Crystal  System  Functional  Remark  Result
1L-PbFI/1L-Bi2Te3  -  r2SCAN+rVV10 with HSE06 band edges  this method failed a lab check: barrier for holes  valence-band edge of Bi2Te3 above that of PbFI 1.362 eV
Zn3P2(101) (P42/nmc)/CaF2(111) (Fm-3m) heterojunction  -  r2SCAN+rVV10 with HSE06 band edges  -  valence-band edge of Zn3P2 above that of CaF2 5.98 eV; conduction-band edge of Zn3P2 above that of CaF2 -2.34 eV
film of Cr(110) on β-gallia-type Ga2O3(100)  -  r2SCAN+rVV10  this method failed a lab check: a work of adhesion's change between two substrates  interfacial cleavage energy 1.34 J m-2; work of adhesion (capped at twice the metal surface energy) 1.34 J m-2; contact angle (CA) 125 degrees
Fm-3m HfN(100) on Pnma CaZrO3(001)  -  r2SCAN+rVV10  -  smallest cross-interface atomic separation 2.02 Å; interfacial dipole -0.53 eV
a-Ga0.6Zr0.4O1.7 on Si3Ge  -  r2SCAN with hybrid band edges  a learned potential made the glass; this method failed its lab check  conduction band discontinuity (barrier for electrons) 0.639 eV; valence band discontinuity (barrier for holes) 3.735 eV
Ge–In0.125Ga0.875As0.5625P0.4375 heterointerface, strained to GaAs (110)  -  HSE06 with spin–orbit coupling  -  valence-band edge of Ge above that of In0.125Ga0.875As0.5625P0.4375 0.723 eV; calculated E_g(Ge) 0.711 eV; calculated E_g(In0.125Ga0.875As0.5625P0.4375) 1.527 eV
4H-SiC(000-1)/LaZn4 interface  -  r2SCAN with HSE06 band edges  this method failed its lab check  Schottky barrier to the conduction band 2.12 eV; Schottky barrier to the valence band 1.01 eV
AgCl(100) (Fm-3m)/As2Te3(100) (C2/m) junction  -  r2SCAN+rVV10  -  work of separation (WoS) 0.36 J m-2; smallest cross-interface atomic separation 2.73 Å; interfacial dipole 0.95 eV
Nb3Si2(100) (P4/mbm)/Si3Ge(110) (P-4m2) [diamond structure (100)] stack  -  r2SCAN+rVV10 with HSE06 band edges  this method failed a lab check: a barrier's change between two metals on one substrate  Schottky barrier to the conduction band 0.39 eV; Schottky barrier to the valence band 0.44 eV
BeTe(110)/Nb3Ga interface  -  DFT-r2SCAN  -  interfacial energy 0.69 J m-2
LaScO3/Ba0.5Sr0.5Sn0.75Ge0.25O3 on LaScO3(001)  -  a dielectric-dependent hybrid with spin–orbit coupling  -  valence-band edge of LaScO3 above that of Ba0.5Sr0.5Sn0.75Ge0.25O3 0.382 eV; calculated E_g(LaScO3) 6.168 eV; calculated E_g(Ba0.5Sr0.5Sn0.75Ge0.25O3) 3.117 eV
P4/mmm CoPt(100) on R-3m Bi2Se3(0001)  -  r2SCAN+rVV10  this method failed a lab check: work of separation  work of separation (WoS) 1.74 J m-2
SrS(100) (Fm-3m)/Cu2CdSiTe4(001) (I-42m) junction  -  r2SCAN+rVV10  -  work of separation (WoS) 0.61 J m-2; smallest cross-interface atomic separation 2.25 Å; interfacial dipole -1.15 eV
NbN(10-10) (P-6m2)/IrO2(110) (P42/mnm) junction  -  r2SCAN+rVV10  -  work of separation (WoS) 1.49 J m-2; smallest cross-interface atomic separation 2.16 Å; contact potential difference (CPD) -0.52 eV
CdZnTe2(110)/YGa2 interface  -  DFT-r2SCAN  -  interfacial energy 0.22 J m-2
TaB2(10-11) (P6/mmm)/Y2SiO5(20-1) (C2/c) junction  -  r2SCAN+rVV10  -  smallest cross-interface atomic separation 1.50 Å; interfacial dipole 1.22 eV
Co2B(110) (I4/mcm)/LuTaO4(11-1) (P2/c) junction  -  r2SCAN+rVV10  this method failed a lab check: work of separation  work of separation (WoS) 1.50 J m-2
Ge/Si(001) heterostructure with an interfacial Ge or Si atom replaced by Sb  at a coverage of 1.69 × 10¹⁴ atoms cm⁻²  DFT-r2SCAN  -  energy of the substitutional solute deep inside the Si region, relative to the primary interface site -0.04 eV; energy at the substitutional site in the sixth Si atomic layer relative to the main interface site -0.02 eV; dopant energy on the Si lattice site in the third Si atomic layer from the interface, relative to the primary interface site 0.00 eV; dopant energy on the Si lattice site in the second Si atomic layer from the interface, relative to the primary interface site 0.05 eV; total energy with the impurity replacing Si in the first atomic layer of Si minus that with it at the main interface site 0.04 eV; dopant energy on the Ge lattice site in the second Ge atomic layer from the interface, relative to the primary interface site 0.08 eV
a-Sc0.9Al0.1O1.5 on 4H-SiC  -  r2SCAN with hybrid band edges  a learned potential made the glass  valence band discontinuity (barrier for holes) 2.272 eV
TaB2 on diamond(110)  -  DFT-r2SCAN  -  interfacial energy 3.90 J m-2
film of Re(0001) on MgWO4(−111)  -  r2SCAN+rVV10 with HSE06 band edges  -  Schottky barrier to the conduction band 0.94 eV
CuInS2(101) (I-42d)/ZnGeP2(101) (I-42d) heterojunction, coincidence cell 2  -  r2SCAN+rVV10  this method missed its lab check  valence-band edge of CuInS2 above that of ZnGeP2 -0.07 eV; conduction-band edge of CuInS2 above that of ZnGeP2 -1.12 eV
Pd(111) (Fm-3m)/MoO2(101) (P42/mnm) junction  -  r2SCAN+rVV10  -  work of separation (WoS) 2.55 J m-2; smallest cross-interface atomic separation 2.11 Å
Fm-3m ZrO2(110) on R3m RbIO3(11-20)  -  r2SCAN+rVV10 with HSE06 band edges  -  valence-band edge of ZrO2 above that of RbIO3 0.04 eV; conduction-band edge of ZrO2 above that of RbIO3 1.45 eV
BaH2(001) (Pnma)/Pd3P2S8(0001) (P-3m1) junction  -  r2SCAN+rVV10  -  work of separation (WoS) 0.19 J m-2; smallest cross-interface atomic separation 2.36 Å; interfacial dipole -0.89 eV
W3Nb gate electrode on a-Al2O3  -  DFT-r2SCAN  a learned potential made the glass  work function of the separated electrode 3.901 eV; work of separation with slabs frozen at the interface geometry 2.869 J m-2
film of Zn(0001) on polar orthorhombic hafnia-type HfO2(110)  -  r2SCAN+rVV10  this method failed a lab check: a work of adhesion's change between two substrates  interfacial cleavage energy 1.02 J m-2; work of adhesion (capped at twice the metal surface energy) 1.02 J m-2; contact angle (CA) 41 degrees
a-Nb2Zr2O9 on 4H-SiC  -  r2SCAN with hybrid band edges  a learned potential made the glass  valence band discontinuity (barrier for holes) 2.328 eV
CaZnF4(001) (I41/a)/GeSe(001) (Pnma) junction  -  r2SCAN+rVV10  -  work of separation (WoS) 0.28 J m-2; smallest cross-interface atomic separation 2.76 Å; interfacial dipole 0.12 eV
C(0001) (P63/mmc)/Te(10-10) (P3121) junction  -  r2SCAN+rVV10  -  smallest cross-interface atomic separation 3.53 Å; interfacial dipole -0.25 eV
TiO2(112) (I41/amd)/ZnO(11-20) (P63mc) junction  -  r2SCAN+rVV10  -  work of separation (WoS) 1.63 J m-2; smallest cross-interface atomic separation 1.91 Å; interfacial dipole 1.20 eV
Hf3Pd gate electrode on a-SiO2  -  DFT-r2SCAN  a learned potential made the glass  effective gate work function φ_m,eff 3.633 eV; work function of the separated electrode 3.562 eV; work of separation with slabs frozen at the interface geometry 2.574 J m-2